HSE06-D3(BJ)//r²SCAN+rVV10 gives the etch step (*Si)3Si• + CHF3(g) → (*Si)3SiF + CHF2(g) (the dangling bond taking F from CHF3) on slab of Si(111) whose top-layer atoms are each capped with one H (1.15 nm² supercell) (remark: its k-points omit Γ, so the gap may be too wide) a slab LUMO energy vs. vacuum after reaction, with any gas-phase product removed of -3.66 eV.